First-principles data

| Crystal | Case | Functional | Remark | Result |
|---|---|---|---|---|
| a shorted capacitor of polar (Pca21) ZrO2 (001) between Ti-ended TiN(111) electrodes | 8 cation planes thick, rock-salt TiN strained to fit the film, abrupt single-domain model, polarization counted from cubic fluorite, with 1/2 O added and 1/2 H added for each outermost cation at its top interface | RPBE on r²SCAN+rVV10 geometries | not checked against measurements; a band edge is near the Fermi level in r2SCAN+rVV10, so carriers may spill into the film; electrons in the film probably pin an interface's barrier | difference between the polarities in the two interfaces' mean electron barrier (polarized up minus down) 0.22 eV |
| a shorted capacitor of polar (Pca21) Hf0.5Zr0.5O2 (111) between Pt(111) electrodes | 6 cation planes thick, ordered alloy, fcc Pt strained to fit the film, abrupt single-domain model, polarization counted from cubic fluorite, with 1/2 O added and 1/2 H added for each outermost cation at its top interface | RPBE on r²SCAN+rVV10 geometries | not checked against measurements; an electrode reconstructed | difference between the polarities in the two interfaces' mean electron barrier (polarized up minus down) -0.02 eV; energy difference between the polarities (polarized up minus down) -0.17 J/m² |
| zero-bias junction of FE Hf0.5Zr0.5O2(001) (Pca2_1) with Ti-terminated TiN(111) on both sides | 8 cation planes thick, ordered alloy, rock-salt TiN strained to fit the film, single domain, polarization counted from cubic fluorite, with Al in place of all the outermost cations and 1/2 O removed for each outermost cation at its top interface | RPBE on r²SCAN+rVV10 geometries | not checked against measurements; an interface reacted | difference between the polarities in the two interfaces' mean electron barrier (polarized up minus down) -0.21 eV; energy difference between the polarities (polarized up minus down) -0.48 J/m² |
| a shorted capacitor of polar (Pca21) HfO2 (001) between W(110) electrodes | 8 cation planes thick, bcc W strained to fit the film, abrupt single-domain model, polarization counted from cubic fluorite, with 1/2 O added for each outermost cation at its top interface | PBEsol on r²SCAN+rVV10 geometries | not checked against measurements | difference between the polarities in the two interfaces' mean electron barrier (polarized up minus down) -0.16 eV; energy difference between the polarities (polarized up minus down) -0.06 J/m² |